DFT results

Crystal	Symmetry	System	Method	Result
orthorhombic ZrMoNiSi3	Amm2	-	r2SCAN	density of states within about 0.2 eV of the Fermi energy 0.438 states/eV per atom
tetragonal ZrAuAg2	I-4m2	-	r2SCAN+SOC	density of states within about 0.2 eV of the Fermi energy 0.617 states/eV per atom; mean magnitude of the group velocity on the Fermi surface 4.223 10⁵ m/s
rhombohedral WAu4	R-3m	-	HISS	density of states within about 0.2 eV of the Fermi energy 0.396 states/eV per atom
Cu4PtAl5	P4/mmm	on the lattice of Ir4PtAl5	HSE06	density of states within about 0.2 eV of the Fermi energy 0.236 states/eV per atom
BaPd2Au	R-3m	-	WC	density of states within about 0.2 eV of the Fermi energy 0.387 states/eV per atom; mean magnitude of the group velocity on the Fermi surface 7.444 10⁵ m/s
orthorhombic TiAu5	Cmmm	pressurized to 5 GPa	LDA	density of states within about 0.2 eV of the Fermi energy 0.816 states/eV per atom; spin polarization P close to the Fermi level 16.67 %; largest single-site spin moment (m_max) 0.301 Bohr magnetons
hexagonal La2PdCuGe2	P-6m2	pressurized to 3 GPa	PBEsol	density of states within about 0.2 eV of the Fermi energy 0.706 states/eV per atom
orthorhombic HfTi2Cu2NiAl3	Amm2	-	HSE06	density of states within about 0.2 eV of the Fermi energy 0.330 states/eV per atom
hexagonal Nb3Co2Ga3	P-62m	-	PBEsol+SOC	density of states within about 0.2 eV of the Fermi energy 0.663 states/eV per atom; largest single-site spin moment (m_max) 0.629 Bohr magnetons; magnitude of the largest atomic orbital magnetic moment 0.029 Bohr magnetons
MoRuP	P-62m	on the lattice of ZrRuP	PBEsol	density of states within about 0.2 eV of the Fermi energy 1.032 states/eV per atom
Cu2VTeS3	Cm	-	rVV10	density of states within about 0.2 eV of the Fermi energy 0.598 states/eV per atom
tetragonal MgPt5As	P4/mmm	-	PBEsol+SOC	density of states within about 0.2 eV of the Fermi energy 0.462 states/eV per atom
cubic V6PtAl	Pm-3	-	AM05	density of states within about 0.2 eV of the Fermi energy 1.401 states/eV per atom
monoclinic Ni4HgSb	C2/m	-	SOGGA11	density of states within about 0.2 eV of the Fermi energy 0.906 states/eV per atom
rhombohedral LaAuCu2	R3m	-	LDA	density of states within about 0.2 eV of the Fermi energy 0.626 states/eV per atom; mean magnitude of the group velocity on the Fermi surface 4.414 10⁵ m/s
monoclinic TiSn2Se6	C2/m	(001) in-plane biaxial strain of -3%, no out-of-plane cell relaxation	SCAN	density of states within about 0.2 eV of the Fermi energy 0.167 states/eV per atom